Calculated properties

* triclinic diantimony trisulfide (Sb2S3) [P-1, triclinic]: HSE06+D3(BJ) calculated band gap 2.35 eV; vs experiment: Sb2S3 (Pnma): band gap = 1.7 eV (0 K)
* cubic ordered GaP0.75As0.25 [P-43m, cubic], at the lattice parameters of Ga4P3Sb: GGA-PBEsol calculated band gap 0.91 eV; vs experiment: GaP0.75As0.25 (alloy, F-43m): band gap = 2.12 eV (300 K, indirect, single-crystal epitaxial film, optical measurement)